Calculated properties

hydroxylated α-cristobalite SiO₂(101) (single silanols, 4.9 OH/nm²), O atom (in C4H10AlO3; bonded to O and C; accepting an H bond from O) of the adsorbed product of the step O-AlEt2* + O3 → O-AlEt(CH2CH2-OOOH)* (earlier: AlEt3 monomer binds at O-H and loses Et as C2H6), 0.61 nm⁻² coverage by r2SCAN ΔSCF on r2SCAN+rVV10 geometries (remark: not checked against measurements; the product may have lower forms) -> initial-state part of the O 1s shift (relative to O bonded to O in gaseous O3) -1.15 eV
am-Ta₂O₅ with a surface OH concentration of 4.7 per nm², C atom (in C4H12HfN2; bonded to 3 H and N; one of 4 alike) of the adsorbed product of the step O-H* + O-Hf(NMe2)3* → (O)2Hf(NMe2)2* + HNMe2 (earlier: Hf(NMe2)4 binds at O-H and loses NMe2 as HNMe2), 0.79 nm⁻² coverage by HSE06 ΔSCF on r2SCAN+rVV10 geometries (remark: its lab check passed, but had no case like this; one small patch, and a learned potential made the glass; the surface is metastable, as it has a lower form; the product may have lower forms) -> core-level C 1s binding energy (from the vacuum level of the adsorbate-free surface, calibrated to one measured line) 290.59 eV
Au (No. 225), interstitial carbon (Cᵢ) diffusion by r2SCAN (remark: this method missed its lab check on diffusivities) -> migration barrier for diffusion in three dimensions (without zero-point energy) 0.57 eV, migration barrier for diffusion in three dimensions (with zero-point energy) 0.53 eV
gas-phase abstraction SiH(N(CH3)2)3 + O → SiH(N(CH2)(CH3))(N(CH3)2)2 + OH by r2SCAN-D4//ωB97X-D3(BJ) -> reaction enthalpy at 298 K -72.9 kJ/mol
rock salt Al0.75Sc0.25N with Ca on 8.33% of the cation sites and Hf on 8.33% of the cation sites, stress-free, one quasi-random Al28Sc12Hf4Ca4N48 cell by HSE06 on r2SCAN+rVV10 geometries (remark: the same calculation in r2SCAN+rVV10 missed its lab check) -> energy relative to the wurtzite phase 114.2 meV per formula unit
clean AlSb(110), reaction Ga(C2H5)3(g) → Ga(C2H5)2* + C2H5* (dissociative adsorption; Ga(C2H5)2 goes to the Sb atom and C2H5 to the Al atom) at two bonded surface atoms (bare Al and bare Sb), 1.61 nm² cell by r2SCAN+rVV10 (remark: this method missed its lab check on barriers) -> activation barrier (from the adsorbed state) 0.02 eV, transition-state energy (relative to the separated reactants) -1.24 eV, reverse barrier 0.44 eV, overall barrier (largest rise from any state to a later one) 0.02 eV
NF3 adsorbed on chlorinated monoclinic HfO2(-111), with 2.3 terminal Cl and 6.9 bridging Cl per nm², coverage 0.76 per nm², intact by r2SCAN+rVV10 -> deformation energy of the surface 0.00 eV, deformation energy of the adsorbate 0.00 eV, interaction energy of the deformed adsorbate and surface -0.22 eV, nonlocal dispersion term of the adsorption energy -0.15 eV, zero-point energy change on adsorption 0.02 eV, highest harmonic wavenumber of the adsorbate 1048 cm-1
AlH(CH₃)* on Al₃Ti(110) (Al-terminated) with 15.0 F per nm² pre-adsorbed, slab cell with a surface area of 1.4 nm² by rev-vdW-DF2 (remark: the surface itself rearranges; the layer has a lower arrangement that the search missed; may include a further rebuilding of the surface) -> Al-C bond length within the adsorbate 1.95 Å, C-H bond length within the adsorbate 1.10 Å, Al-H bond length within the adsorbate 1.58 Å
gallium zinc oxide (amorphous, 5 Ga per 1 Zn), O atom (bonded to 2 Ga and 2 Zn; 2.92 Å from the defect) at interstitial H (charge +1; as a hydroxyl; nearest metals Ga at 2.4 Å, Zn at 2.6 Å, Ga at 2.6 Å, Zn at 3.1 Å and Ga at 3.1 Å) by r2SCAN (remark: such values missed their lab check; a learned potential made the glass; includes a lasting rearrangement of the glass) -> quadrupole coupling C_Q of ¹⁷O 3.29 MHz, field-gradient asymmetry η 0.88
layered hexagonal AlN co-doped with 12.5 cat% B and 12.5 cat% Gd, held flat, 0 GPa, Al₃₆B₆Gd₆N₄₈ quasirandom supercell, single configuration by PBEsol (remark: not checked against measurements) -> energy relative to the wurtzite phase 255.9 meV per formula unit
Sn (I41/amd), white-tin-type structure, in tension along [110], other stresses relaxed by r2SCAN -> Young's modulus (at small strain) 77 GPa
GaAs (No. 216), ordered Sn-for-Ga substitution (1 per 8 Ga sites), neutral Ga₇SnAs₈ supercell, space group F4̄3m by r2SCAN -> mean lattice constant a (of the host's cell) 5.764 Å
gallium-doped diamond (Fd-3m, 0.781% of C sites substituted, 1.4×10²¹ cm⁻³), periodic dopants in charge state q = 0, undoped lattice parameters from r2SCAN, w/o SOC by HSE06 on r2SCAN geometries (remark: not checked against measurements) -> computed band gap of the undoped host 5.295 eV
Al–O bond cleavage in the aluminum silicate cluster model Al(OH)₂(H₂O)–OSi(OH)₃ by HF with H₃O⁺ in aqueous solution, 3 extra explicit H2O, [preassociated etchant] = 1 M, via initial coordination of the entering group to the metal by PBE0-D3(BJ)/SMD//B3LYP-D4 (remark: this method missed its lab check; the metal has fewer neighbors than in many solids, so may react far more easily than its film; the metal may hold too few waters; ωB97M-V's barriers on metals are below measured ones; forms with a further bridge, which can be much lower, were left out) -> log10 of the Eyring rate per bond in s⁻¹ (25 °C, 1 mol/L of preassociated etchant) 2.1
4H-SiC, (Mg_{Si}–B_{Si}) defect complex, 4H polytype, charge +1, spin 1, on the quasi-cubic site of Si and the quasi-cubic site of Si, about C1 symmetry, nucleus: Mg with 4 C at 2.15 to 2.29 Å, part of the defect, 2.15 Å from the atom with the most spin by PBEsol on HSE06 geometries (remark: the sign means little, as η is near 1) -> quadrupole coupling eQVzz/h of ²⁵Mg -3.07 MHz
Hf on Cu's site in amorphous Cu50Zr50, mean over sites by r2SCAN (remark: not checked against measurements; a learned potential made the glass) -> substitution energy (against bulk Hf and bulk Cu) 1.32 eV